Calculated properties

formula, case, functional, remark, ionization energy (adiabatic) [eV]
gaseous Ni(CO)2, name: dicarbonylnickel, r2SCAN-D4//ωB97X-D3(BJ), the double hybrid and the other functionals disagree, 8.31
gaseous Mo(NtBu)H, name: (tert-butylimido)hydridomolybdenum, CCSD(T)//ωB97X-D3(BJ), not checked against measurements, 6.46